Calculated properties

HSE06 + Boltzmann transport with a constant mean free path predicts that Li2AgSn (Fm-3m) (after r2SCAN structural relaxation) (remark: the same calculation in r2SCAN missed its lab check; the lattice has imaginary phonons at 295 K in one or more functionals) has a 295 K ordinary Hall coeff. (low field, − for electrons, + for holes) of 0.838 ×10⁻¹⁰ m³/C.

r²SCAN with spin–orbit coupling + Boltzmann transport with a constant relaxation time predicts that Y3GaC (Pm-3m) (after r2SCAN structural relaxation) (remark: the same calculation in r2SCAN missed its lab check on Hall coefficients for a constant mean free path; its Fermi surface is small, so slight doping could change this greatly) has a 295 K ordinary Hall coeff. (low field, − for electrons, + for holes) of -383 ×10⁻¹⁰ m³/C.